When monoclinic Mg₆AuZn₅ [P2/m] is calculated with r2SCAN meta-GGA, the CIELAB lightness L* is 95, the CIELAB a* is -1, the b* value is 9 and the chroma C* is 9.
When cubic lanthanum nickel manganese oxide (La₂NiMnO₆) [Fm3̄m] is calculated with HSE06 hybrid DFT, the calculated E_g is 2.46 eV. Experimentally, La2NiMnO6 (phase not stated) has a band gap of 1.08 eV (direct).
We ran r²SCAN + SOC on monoclinic In₂ZrS₃ [P2₁/m] and found that its valence-band spin splitting is 0.00 meV, its linear spin-splitting coefficient for holes is 0.00 eV Å, its conduction-band spin splitting is 0.00 meV and its linear spin-splitting coefficient of the conduction band is 0.00 eV Å.
When Sr2AgAu4Sn3 [P-4m2] is calculated with r2SCAN meta-GGA, the closest Au–Sn contact distance is 2.66 Å, the closest Ag–Au contact distance is 2.76 Å and the closest Sr–Sn contact distance is 3.59 Å.
We ran r²SCAN+rVV10 on C12H30IKN6O6 [R-3] and found that its conduction-band effective mass parallel to the ab plane is 0.61 m₀ and its m_e* along c is 0.96 m₀.
We ran r²SCAN+rVV10 on triclinic C₂₆H₁₆N₄O₄ [P1̄] and found that its mean atoms-in-molecules (AIM) basin volume for C is 8.9 Å3, its mean atoms-in-molecules (AIM) basin volume for H is 6.2 Å3, its mean atoms-in-molecules (AIM) basin volume for O is 17.2 Å3 and its mean atoms-in-molecules (AIM) basin volume for N is 13.8 Å3.
We ran r2SCAN meta-GGA on orthorhombic Pt₆AuZn₅ [Immm] and found that its mean atoms-in-molecules (AIM) basin volume for Pt is 17.9 Å3, its mean atoms-in-molecules (AIM) basin volume for Au is 16.7 Å3 and its mean atoms-in-molecules (AIM) basin volume for Zn is 10.1 Å3.
When triclinic C₁₈H₂₀N₂NiO₄ [P1̄] is calculated with r²SCAN+rVV10, the absolute value of eQV_zz/h at the nickel nucleus is 78.8 MHz and the highest NQR transition frequency for Ni is 40.0 MHz.